formula  system  theory  remark  energy relative to H on the surface [eV]
interstitial H beneath the Si-terminated C49-TiSi2(021) surface  axes a < c < b, the most weakly bound atom of an adsorbed layer of 9.8 H atoms/nm² (8 per cell), with the others left on the surface, most stable site up to 2.37 Å deep  BEEF-vdW on rescaled rev-vdW-DF2 geometries  the same calculation in rev-vdW-DF2 missed its lab check on pure metals; the real surface would probably be partly covered by its own adatoms; metastable, as a structure with another adatom moved lies lower  1.14
subsurface interstitial H under the ferromagnetic Ni(111) surface  the most weakly bound atom of an adsorbed layer of 10.5 H atoms/nm² (5 per cell), with the others left on the surface, most stable site up to 2.15 Å deep  rev-vdW-DF2  this method missed its lab check on pure metals  0.59
interstitial H beneath the TiN(100) surface  H coverage 9.8 atoms/nm² (7 per cell), most weakly bound atom at its most stable subsurface site within 2.15 Å of the surface, the rest staying adsorbed  rev-vdW-DF2  this method missed its lab check on pure metals; metastable, as a structure with two adatoms bonded lies lower; reference state: metastable, as a structure with two adatoms bonded lies lower  0.86